First-principles data

compound & case & method & remark & EB(In 3d) − ⟨EB(In 3d, defect-free film)⟩ [eV] \\
\hline
amorphous InGaZnO4 of low density (4.75 g/cm³) & In atom (neighbours O at 2.10, 2.12, 2.15, 2.16, 2.23 and 2.56 Å; nearest metal Ga at 3.09 Å; 2.56 Å from the defect) at interstitial H (charge +1; as a hydroxyl; nearest metals Zn at 2.5 Å, In at 2.6 Å, Zn at 2.6 Å, In at 2.8 Å and In at 3.0 Å) & r2SCAN ΔSCF & not checked against measurements; a learned potential made the glass; without the cell's charged background, about 0.2 eV higher per unit of positive charge & 0.26 \\